| Crystal | Case | Theory | Remark | Result |
|---|---|---|---|---|
| rearranged form of hydroxylated tetragonal SrTiO3(001), SrO-ended, with OH that bridge two Sr and lattice OH, after adsorbing 1.7 HCl per nm² | reaction HCl(g) → HCl(surface, split or whole), 1.21 nm² cell | HSE06//r²SCAN+rVV10 | not checked against measurements; a rebuilt layer, which a real surface needn't reach | mean differential reaction energy over the range from zero to this coverage -1.85 eV; average reaction energy from 0.8 per nm² to this coverage -1.82 eV |
| silicon (100) surface, initially bare with p(2×2) buckled dimers, with 6.8 × 10¹⁴ I atoms/cm² adsorbed | reaction I(g) → I(surface), 1.18 nm² cell | r²SCAN+rVV10 | this method missed its lab check on metals | mean differential reaction energy over the range from zero to this coverage -2.98 eV |